First-principles data

MS2 gives a free-standing 2D crystal of r-BN (3-layer-thick film) (remark: doubtful) an ionization potential of 5.7 eV.